Relaxed structures from a DFT study of a Si vacancy near the interface of Hf0.5Zr0.5O2/SiO2 on Si(001)

They can include metastable forms and reference structures, such as a clean host or a free molecule. Learned potentials proposed many of the starting structures, and made any amorphous part.

A periodic cell (H8Hf34O260Si243Zr32, charge +1, net moment 1 μB), relaxed in HSE06:
577
Lattice="10.8885 10.8885 0 -10.8885 10.8885 0 1.0861 -0.355 38.0228" pbc="T T T"
O -7.876 8.334 -0.002
O -2.561 8.133 0.236
O -8.027 13.637 0.18
O 2.856 13.633 0.18
O -2.56 19.018 0.237
Si -1.416 9.282 0.273
Si -6.85 14.759 0.3
Si 4.035 14.756 0.294
Si -1.418 20.171 0.27
Si 1.603 1.752 0.44
Si 2.016 7.067 0.383
Si 4.112 9.409 0.443
Si 1.598 12.63 0.427
Si 2.023 17.984 0.383
Si -3.67 6.985 0.514
Si -6.772 9.443 0.472
Si -3.678 17.875 0.509
Si -1.691 3.6 0.641
Si -3.387 12.701 0.596
Si 7.522 12.708 0.586
Si -1.721 14.483 0.641
Si 0.254 8.162 1.558
Si 2.834 10.96 1.637
Si 0.255 19.061 1.555
Si 3.037 5.481 1.735
Si -2.404 10.919 1.723
Si 8.497 10.925 1.722
Si -8.049 10.999 1.686
Si -5.217 13.694 1.688
Si 5.683 13.691 1.666
Si 3.032 16.373 1.72
Si -2.556 5.407 1.834
Si -5.249 8.206 1.757
Si 5.642 8.21 1.759
Si -2.585 16.295 1.833
Si 0.119 2.787 1.885
Si 0.101 13.667 1.86
Si -1.078 6.821 3.03
Si 1.53 9.55 3.01
Si -9.353 9.556 3.017
Si 4.283 12.285 2.982
Si -1.083 17.699 2.999
Si 1.576 4.191 3.103
Si -6.542 6.813 3.135
Si 4.346 6.825 3.143
Si -3.86 9.593 3.051
Si 7.048 9.588 3.05
Si -6.62 12.348 3.059
Si 1.567 15.061 3.065
Si -1.093 1.31 3.204
Si -3.955 4.124 3.17
Si -1.108 12.2 3.197
Si -3.978 15.02 3.191
Si -2.529 2.724 4.445
Si -7.972 8.203 4.393
Si -2.499 8.18 4.372
Si 2.914 8.209 4.402
Si -5.262 10.938 4.398
Si 5.647 10.934 4.382
Si -2.544 13.614 4.445
Si 2.931 13.636 4.377
Si 0.224 16.388 4.441
Si -2.45 19.083 4.365
Si 2.946 2.86 4.497
Si -5.247 5.474 4.543
Si 0.244 5.512 4.488
Si 0.248 10.848 4.498
Si -10.61 10.87 4.51
Si 5.639 5.507 4.576
Si 1.619 1.412 5.814
Si -1.151 4.111 5.785
Si -3.837 6.843 5.808
Si 1.588 6.896 5.846
Si -1.191 9.528 5.782
Si -6.603 9.557 5.768
Si 4.297 9.558 5.757
Si -3.925 12.284 5.787
Si 1.609 12.26 5.783
Si 6.992 12.263 5.784
Si -1.142 14.983 5.77
Si 4.252 14.971 5.805
Si -3.797 17.75 5.795
Si 1.579 17.737 5.783
Si -1.128 20.408 5.8
Si 4.239 4.281 5.992
Si 0.23 2.769 7.145
Si -5.235 8.194 7.14
Si 0.144 8.181 7.149
Si 5.733 8.25 7.09
Si -2.556 10.902 7.117
Si 8.394 10.912 7.107
Si 0.219 13.614 7.129
Si 5.632 13.613 7.14
Si 2.912 16.359 7.138
Si -2.511 5.45 7.169
Si -7.935 10.919 7.168
Si 2.95 10.896 7.154
Si -5.279 13.644 7.154
Si -2.465 16.361 7.154
Si 0.223 19.057 7.164
Si 2.923 5.758 7.45
Si -1.154 1.386 8.485
Si -3.9 4.075 8.499
Si 1.557 4.171 8.532
Si -6.595 6.807 8.492
Si -1.165 6.801 8.542
Si -9.31 9.535 8.504
Si -3.872 9.545 8.506
Si 1.58 9.471 8.456
Si 7.057 9.565 8.493
Si -1.156 12.224 8.458
Si -6.578 12.274 8.539
Si 4.312 12.251 8.517
Si -3.843 14.952 8.456
Si 1.569 14.992 8.489
Si -1.116 17.696 8.537
Si 2.946 7.877 9.588
Si 2.926 2.776 9.837
Si 0.182 10.822 9.819
Si 11.057 10.869 9.827
Si 2.954 13.653 9.835
Si 0.137 5.404 9.918
Si -7.935 8.178 9.86
Si -2.543 8.165 9.882
Si 8.394 8.185 9.858
Si -5.205 10.905 9.874
Si 5.674 10.868 9.854
Si -2.51 13.565 9.878
Si 8.316 13.567 9.855
Si 0.228 16.323 9.886
Si 5.638 16.325 9.862
Si -5.048 16.134 10.052
Si 4.33 9.34 11.016
Si 1.548 1.371 11.088
Si 1.568 12.224 11.051
Si -1.26 4.046 11.222
Si -3.917 6.801 11.226
Si 1.572 6.77 11.169
Si 7.01 6.855 11.22
Si -6.539 9.527 11.206
Si -1.174 14.953 11.193
Si 1.594 17.702 11.22
Si 4.269 4.066 11.305
Si -1.186 9.515 11.254
Si 9.712 9.537 11.267
Si -3.862 12.226 11.287
Si 6.998 12.208 11.283
Si 4.311 14.977 11.268
Si 2.964 10.834 12.29
Si 0.149 2.635 12.443
Si -7.932 10.961 12.408
Si 0.193 13.502 12.432
Si -2.588 5.438 12.591
Si 2.937 5.509 12.613
Si 0.222 8.144 12.551
Si -5.216 8.17 12.638
Si 5.646 8.155 12.615
Si -2.547 16.301 12.569
Si 2.968 16.393 12.608
Si 0.222 19.052 12.573
Si -2.559 10.824 12.696
Si 8.319 10.833 12.694
Si -5.201 13.582 12.677
Si 5.659 13.588 12.65
Si 1.514 4.023 13.709
Si 1.664 9.565 13.72
Si 1.537 14.911 13.7
Si -9.228 9.592 13.753
Si 4.247 12.118 13.838
Si -1.164 6.793 13.911
Si -6.624 12.181 13.939
Si -1.107 12.187 13.918
Si 9.768 12.189 13.938
Si -1.167 17.693 13.91
Si 4.238 6.899 14.049
Si -3.887 14.993 14.029
Si 6.98 14.978 14.042
Si -6.641 6.913 14.056
Si 6.988 9.456 14.13
Si -3.887 9.459 14.154
Si 2.62 13.359 15.037
Si 0.036 16.044 15.043
Si 2.612 2.51 15.075
Si 0.029 5.165 15.065
Si 0.556 11.041 15.142
Si 0.551 0.171 15.171
Si -2.182 2.945 15.198
Si -7.614 8.768 15.227
Si 3.271 8.76 15.215
Si -5.788 10.386 15.237
Si 5.086 10.382 15.204
Si -2.166 13.829 15.187
Si 5.841 5.75 15.322
Si -5.044 5.754 15.323
Si -2.641 7.827 15.464
Si 8.236 7.824 15.459
O 1.549 1.387 15.592
O 1.546 12.257 15.574
O -1.056 14.954 15.644
O -1.067 4.069 15.652
O -3.812 6.735 15.745
O 7.058 6.743 15.748
H 0.808 16.697 16.122
H 0.813 5.79 16.15
O 3.036 3.318 16.413
O 3.073 14.146 16.383
O 0.324 10.219 16.538
O -2.723 13.07 16.517
O 8.173 13.067 16.535
H -5.507 10.823 16.633
H 5.364 10.849 16.591
O 0.32 21.134 16.573
O 5.114 5.398 16.729
O 2.5 8.647 16.682
O 5.111 16.312 16.735
O 2.498 19.549 16.694
O -1.975 8.084 16.946
O -1.974 18.966 16.937
Si 1.293 9.355 17.535
Si 1.293 20.255 17.55
Si 2.589 14.248 17.93
O -4.407 14.445 17.89
O 6.484 14.46 17.881
Si 2.579 3.38 17.967
O -0.853 5.921 17.995
Si -3.026 13.61 18.017
Si 7.857 13.617 18.026
O 1.074 14.87 18.038
O -0.838 16.807 17.983
O 1.065 3.993 18.083
Si 5.314 4.643 18.14
Si 5.311 15.539 18.133
Si -1.098 7.509 18.202
O 0.342 8.242 18.213
Si -1.095 18.393 18.194
O 0.34 19.135 18.214
O -1.665 3.487 18.496
O -1.657 14.372 18.472
O 3.826 4.197 18.632
O -8.242 12.788 18.58
O 2.647 12.779 18.569
O 3.822 15.078 18.605
Si -0.375 15.384 18.631
Si -0.389 4.506 18.656
O -8.92 10.264 18.709
O 1.964 10.261 18.69
O -3.431 12.412 18.992
O 7.437 12.426 19.005
O -4.969 5.566 19.318
O 5.935 5.565 19.312
Si 2.054 11.645 19.537
Si -8.831 11.651 19.549
O -1.864 7.762 19.632
O -1.865 18.64 19.624
O 0.553 1.255 19.922
O 0.55 12.137 19.911
O -4.248 10.107 20
O 6.639 10.109 20.002
O -0.173 4.75 20.225
O -0.158 15.616 20.203
Si -3.371 11.457 20.285
Si 7.513 11.461 20.287
O -1.779 11.155 20.47
O 9.107 11.162 20.459
Si -4.518 5.218 20.838
Si -4.51 16.105 20.834
O -7.959 11.496 20.89
O 2.925 11.491 20.88
Si -0.519 1.036 21.086
O -3.069 4.577 21.108
Si -0.513 11.922 21.084
O -3.06 15.465 21.103
Si -1.683 8.013 21.233
Si -1.678 18.899 21.223
Hf -4.895 8.826 21.335
Hf 5.997 8.825 21.337
O -4.53 6.695 21.523
O 6.365 6.693 21.519
O -5.602 15.075 21.48
O 5.283 15.072 21.483
O -0.502 8.962 21.598
O -0.495 19.849 21.581
O 3.264 5.783 21.719
O -3.824 12.123 21.672
O 7.068 12.121 21.68
O 3.263 16.672 21.719
Zr -1.17 4.487 21.847
Zr -1.156 15.377 21.832
O -0.864 2.427 21.913
O -6.74 8.261 21.935
O 4.151 8.259 21.928
O -0.859 13.314 21.909
O -3.026 8.596 22.041
O 7.871 8.593 22.036
O -1.561 6.612 22.091
O -1.552 17.498 22.083
O 2.863 3.173 22.211
Si 3.899 4.392 22.247
O 1.561 7.711 22.198
O 2.859 14.06 22.207
Si 3.894 15.279 22.246
O 1.559 18.596 22.199
Si 3.027 7.21 22.423
O 0.13 11.182 22.375
O 11.002 11.178 22.379
Si 3.025 18.096 22.426
O -5.466 10.282 22.623
O 5.427 10.28 22.626
Hf -7.75 11.955 22.806
Hf 3.136 11.954 22.797
O 0.394 4.808 23.186
Zr 0.695 9.245 23.156
O 0.398 15.695 23.18
Zr 0.691 20.133 23.152
O -8.307 9.992 23.311
O 2.588 9.993 23.31
Zr -3.303 6.663 23.368
Zr -3.297 17.549 23.362
Hf -4.306 11.767 23.571
Hf 6.582 11.766 23.576
O -6.001 12.838 23.61
O 4.882 12.833 23.609
O 1.583 1.842 23.751
O 1.588 12.73 23.755
O 3.847 4.619 23.901
O -4.421 5.045 23.872
O 3.844 15.504 23.901
O -4.417 15.933 23.871
Hf -0.456 1.57 23.985
O -2.033 4.899 23.972
Hf -0.453 12.459 23.981
O -2.479 12.891 24.038
O 8.408 12.894 24.043
O -2.029 15.785 23.965
O 3.35 7.23 24.093
O -5.009 7.635 24.097
O 5.883 7.635 24.09
O 3.348 18.115 24.095
Hf 1.847 3.849 24.221
Zr -6.451 9.223 24.173
Zr 4.44 9.224 24.176
Hf 1.846 14.736 24.222
O 0.582 7.852 24.717
O 0.581 18.74 24.715
Zr -0.461 6.045 24.784
O -2.164 7.467 24.833
O -0.255 10.661 24.796
O 10.632 10.66 24.799
Zr -0.461 16.931 24.782
O -2.163 18.354 24.829
O -4.652 10.186 24.944
O 6.237 10.185 24.948
Hf 5.043 5.95 25.041
Hf 5.039 16.836 25.043
O -7.182 11.235 25.118
O 3.707 11.231 25.125
Zr -3.378 14.53 25.071
Zr 7.506 14.531 25.075
O 0.115 3.087 25.308
O 0.114 13.975 25.306
O 1.388 5.501 25.497
O 1.387 16.389 25.495
O -4.314 12.6 25.568
O 6.57 12.602 25.569
Zr -6.35 13.108 25.77
Zr 4.534 13.105 25.769
O 2.705 3.029 25.945
O 2.703 13.919 25.948
O -5.301 14.934 25.981
O 5.583 14.934 25.984
Hf 2.15 7.337 26.069
O -7.189 8.79 26.079
O 3.702 8.789 26.082
Hf 2.148 18.226 26.068
O -4.185 6.292 26.38
O 6.704 6.293 26.379
O 3.761 6.063 26.569
O -2.262 9.772 26.585
O 8.625 9.772 26.586
O 3.759 16.953 26.571
O -1.098 6.017 26.661
O -1.098 16.906 26.658
Hf -2.582 7.599 26.842
Hf 8.307 7.598 26.84
Hf -0.352 10.462 26.843
Hf 10.535 10.461 26.844
Zr -4.057 10.656 26.814
Zr 6.83 10.654 26.819
O 1.465 0.798 26.929
O 1.271 9.14 26.935
O 1.466 11.687 26.93
O 1.27 20.029 26.935
O -2.903 3.769 26.973
Zr -7.865 10.49 26.97
Zr 3.024 10.489 26.973
O -2.901 14.656 26.97
O -0.947 1.489 27.125
O -0.946 12.377 27.125
Hf 0.93 2.737 27.214
Hf 0.93 13.625 27.215
O -6.18 11.8 27.396
O 4.707 11.804 27.4
O -4.359 8.823 27.629
O 6.529 8.82 27.63
Zr -4.389 4.946 27.954
Zr -4.388 15.832 27.951
O 1.896 6.891 28.109
O -0.924 7.935 28.105
O 1.893 17.779 28.109
O -0.923 18.824 28.104
O -3.616 12.051 28.235
O 7.272 12.052 28.236
O -0.498 3.94 28.268
O -0.499 14.829 28.267
O 2.249 3.78 28.392
O 2.248 14.669 28.394
Hf -2.013 13.415 28.459
Hf 8.876 13.415 28.46
O -5.973 14.568 28.514
O 4.914 14.573 28.52
Zr 3.356 5.491 28.561
O -2.862 6.192 28.607
Zr 3.355 16.38 28.564
O -2.861 17.079 28.604
Hf -0.929 5.883 28.822
Hf -0.928 16.772 28.82
O -5.682 6.424 28.916
O 5.207 6.42 28.916
O -0.272 10.347 28.935
O 10.616 10.347 28.936
O -8.116 9.72 28.951
O 2.771 9.719 28.955
Zr 0.822 8.531 29.054
Zr 0.822 19.42 29.053
Zr -5.281 12.792 29.268
Zr 5.606 12.795 29.267
O 0.916 1.883 29.445
O 0.914 12.772 29.445
Hf 5.782 8.348 29.466
Hf -5.106 8.352 29.464
O -3.591 14.371 29.482
O 7.298 14.372 29.483
O -5.484 10.48 29.702
O 5.405 10.477 29.699
O -7.148 12.406 29.969
O 3.741 12.406 29.969
O 0.18 6.952 30.198
O 0.179 17.843 30.198
Hf 2.359 2.977 30.283
O -1.638 12.773 30.344
O 9.252 12.773 30.344
Hf 2.358 13.865 30.285
O 2.902 5.11 30.448
O -3.505 8.235 30.468
O 7.385 8.231 30.467
O 2.901 15.998 30.451
Hf -7.278 10.377 30.591
Hf 3.615 10.376 30.591
Zr -0.004 11.39 30.66
Zr 10.886 11.391 30.661
O -1.335 4.67 30.834
O -1.334 15.559 30.834
O -6.46 8.496 30.977
O 4.431 8.495 30.982
O 0.898 9.375 30.97
O 0.905 20.264 30.969
O -5.038 13.409 31.335
O 5.851 13.408 31.334
Zr -2.965 14.152 31.487
Zr 7.923 14.152 31.487
O 1.973 0.871 31.689
O 1.066 3.704 31.737
O 1.973 11.757 31.684
O 1.066 14.59 31.74
Si -3.163 8.438 32.03
Si 7.726 8.437 32.028
O 3.512 3.396 32.147
Si -0.298 4.515 32.05
O 3.512 14.283 32.15
Si -0.298 15.403 32.051
O -3.795 4.958 32.189
Hf 0.283 7.879 32.225
O -3.796 15.848 32.185
Hf 0.285 18.767 32.223
O 2.413 7.23 32.345
O -1.703 7.88 32.287
O 2.415 18.117 32.343
O -1.702 18.769 32.286
O -3.407 9.983 32.411
O 7.481 9.983 32.406
O -0.997 11.026 32.38
O 9.892 11.024 32.379
Zr 2.524 5.201 32.553
Si -6.053 13.507 32.607
Si 4.836 13.504 32.604
Zr 2.524 16.089 32.556
O 0.354 5.831 32.703
O -3.068 12.626 32.729
O 7.821 12.624 32.727
O 0.355 16.72 32.704
O -7.655 9.863 32.774
O 3.229 9.86 32.777
O -4.359 7.624 32.861
O 6.53 7.624 32.86
Hf -6.809 7.977 33.033
Hf 4.077 7.976 33.038
Si -2.468 11.165 33.025
Si 8.42 11.163 33.022
O -6.618 12.032 32.996
O 4.269 12.027 32.99
O 4.758 5.983 33.053
Si -8.125 11.383 33.079
Si 2.761 11.381 33.075
O 4.76 16.871 33.058
O -1.087 3.612 33.178
Si -4.484 5.975 33.202
Si 6.403 5.975 33.198
O -1.09 14.501 33.178
O -5.457 14.226 33.945
O 5.435 14.218 33.943
O 0.313 8.726 34.024
O 0.314 19.615 34.021
O 1.946 0.797 34.406
O 1.938 11.69 34.396
O 2.452 5.25 34.512
O 2.457 16.147 34.515
O -3.676 5.869 34.616
O -2.62 10.987 34.648
O 8.268 10.983 34.645
O -3.678 16.757 34.612
Si -0.878 3.456 34.831
Si -0.881 14.347 34.831
O 3.436 7.661 34.906
O 3.436 18.565 34.899
O 0.64 2.894 35.194
O 0.639 13.789 35.192
O 3.498 2.552 35.445
O -1.234 4.923 35.396
O -1.605 7.477 35.359
O -2.072 13.416 35.361
O 3.498 13.436 35.438
O 8.817 13.415 35.356
O -1.237 15.815 35.393
O -1.606 18.368 35.355
Si 1.973 1.959 35.545
Si 2.469 6.503 35.532
Si -0.115 8.159 35.459
Si 1.971 12.849 35.536
Si -5.769 13.705 35.471
Si 5.121 13.699 35.468
Si 2.474 17.406 35.529
Si -0.115 19.049 35.456
Si -2.379 6.075 35.581
O -4.673 12.492 35.616
O 6.219 12.488 35.621
Si -2.382 16.967 35.576
Si -3.064 12.164 35.658
Si 7.829 12.16 35.657
O 0.965 7.021 35.841
O 0.966 17.913 35.841
O -0.072 9.242 36.705
O -5.443 14.705 36.723
O 5.44 14.703 36.717
O -0.077 20.132 36.701
O 1.891 1.27 37.014
O 2.899 5.933 36.997
O 1.888 12.155 37.001
O 2.921 16.853 36.994
O -2.994 6.009 37.085
O -3.002 16.906 37.078
O -2.739 11.719 37.169
O 8.17 11.713 37.163
H -0.118 3.675 37.338
H 5.847 9.629 37.258
H -5.047 9.675 37.289
H -0.167 14.567 37.335
O 4.114 7.923 37.998
